Simulation summary

[r2SCAN] Ba2InGa (Amm2): CIELAB lightness L* = 73, a* = -3, b* (CIELAB color) = 3, CIE 1976 a,b chroma = 4
[r2SCAN] Y4RuPt (C2/c): CIELAB lightness L* = 74, a* = 2, b* (CIELAB color) = -1, CIE 1976 a,b chroma = 2
[r2SCAN] Ti6AlC4 (Cmcm): CIELAB lightness L* = 74, a* = 1, b* (CIELAB color) = 0.00, CIE 1976 a,b chroma = 1
[r2SCAN] Au8Sn2Bi (C2/m): CIELAB lightness L* = 88, a* = 1, b* (CIELAB color) = 4, CIE 1976 a,b chroma = 4
[r2SCAN] NiAl6 (Cmcm): CIELAB lightness L* = 91, a* = 1, b* (CIELAB color) = 2, CIE 1976 a,b chroma = 3
[r2SCAN+U] Na3Mn4F12 (Im-3): CIELAB lightness L* = 7, a* = -3, b* (CIELAB color) = -11, CIE 1976 a,b chroma = 12
[r2SCAN] YSc2Zr3N6 (C2/m): CIELAB lightness L* = 77, a* = 23, b* (CIELAB color) = 70, CIE 1976 a,b chroma = 74
[r2SCAN] Sr2MgPt2 (Immm): CIELAB lightness L* = 71, a* = 8, b* (CIELAB color) = 6, CIE 1976 a,b chroma = 10
[r2SCAN] BaPd2Sb2 (P4/nmm): CIELAB lightness L* = 71, a* = 14, b* (CIELAB color) = 21, CIE 1976 a,b chroma = 25
[r2SCAN] ScTi5Ir6 (Immm): CIELAB lightness L* = 80, a* = 0.00, b* (CIELAB color) = 1, CIE 1976 a,b chroma = 1
[r2SCAN] MgAgAu (Imm2): CIELAB lightness L* = 94, a* = -5, b* (CIELAB color) = 20, CIE 1976 a,b chroma = 20
[r2SCAN] Ni2PdAl3 (P4/mmm): CIELAB lightness L* = 63, a* = 7, b* (CIELAB color) = -12, CIE 1976 a,b chroma = 14
[r2SCAN] LaYNi4In2 (Pmm2): CIELAB lightness L* = 79, a* = -2, b* (CIELAB color) = 1, CIE 1976 a,b chroma = 2
[r2SCAN] YPd7Si2 (I4/mmm): CIELAB lightness L* = 78, a* = -2, b* (CIELAB color) = 0.00, CIE 1976 a,b chroma = 2
[r2SCAN+rVV10] SrPtSb2 (P21/m): CIELAB lightness L* = 73, a* = 2, b* (CIELAB color) = 1, CIE 1976 a,b chroma = 2
[r2SCAN] SrLaNi2Sb2 (P-3m1): CIELAB lightness L* = 66, a* = 13, b* (CIELAB color) = 7, CIE 1976 a,b chroma = 15
[r2SCAN] TiPdZn2 (F-43m): CIELAB lightness L* = 73, a* = 5, b* (CIELAB color) = 6, CIE 1976 a,b chroma = 8
[r2SCAN] Ca2IrGa12 (P4/mmm): CIELAB lightness L* = 82, a* = -3, b* (CIELAB color) = -1, CIE 1976 a,b chroma = 3
[r2SCAN] Sc3ZrB8 (P6/mmm): CIELAB lightness L* = 69, a* = -4, b* (CIELAB color) = -4, CIE 1976 a,b chroma = 6
[r2SCAN] YMgAu (P-62m): CIELAB lightness L* = 84, a* = -4, b* (CIELAB color) = 7, CIE 1976 a,b chroma = 8
[r2SCAN] WNi4Ru (Cmmm): CIELAB lightness L* = 84, a* = 1, b* (CIELAB color) = 0.00, CIE 1976 a,b chroma = 1
[r2SCAN] antiperovskite Dy3InN: CIELAB lightness L* = 80, a* = -1, b* (CIELAB color) = 6, CIE 1976 a,b chroma = 6
[r2SCAN] Zn7In6 (R-3m): CIELAB lightness L* = 93, a* = 0.00, b* (CIELAB color) = -1, CIE 1976 a,b chroma = 1
[r2SCAN] Mg2ZrPd (Cmcm): CIELAB lightness L* = 82, a* = 0.00, b* (CIELAB color) = 7, CIE 1976 a,b chroma = 7
[r2SCAN] CeCuGa3 (I4mm): CIELAB lightness L* = 80, a* = 1, b* (CIELAB color) = 1, CIE 1976 a,b chroma = 1
[r2SCAN] Ag5F (Cm): CIELAB lightness L* = 82, a* = 3, b* (CIELAB color) = 14, CIE 1976 a,b chroma = 14
[r2SCAN] ScPt2Ga2 (P21/m): CIELAB lightness L* = 74, a* = -2, b* (CIELAB color) = -2, CIE 1976 a,b chroma = 2
[r2SCAN] TiPdCuZn (F-43m): CIELAB lightness L* = 73, a* = 1, b* (CIELAB color) = 6, CIE 1976 a,b chroma = 6
[r2SCAN] CuIrS4 (P21/c): CIELAB lightness L* = 65, a* = 7, b* (CIELAB color) = 4, CIE 1976 a,b chroma = 8
[r2SCAN+rVV10] PdVSe5 (Cmcm): CIELAB lightness L* = 74, a* = 2, b* (CIELAB color) = 2, CIE 1976 a,b chroma = 3
[r2SCAN] GdTiGe (P4/nmm): CIELAB lightness L* = 73, a* = -1, b* (CIELAB color) = -1, CIE 1976 a,b chroma = 1
[r2SCAN] Eu2Pt3Si5 (Ibam): CIELAB lightness L* = 72, a* = 3, b* (CIELAB color) = 1, CIE 1976 a,b chroma = 3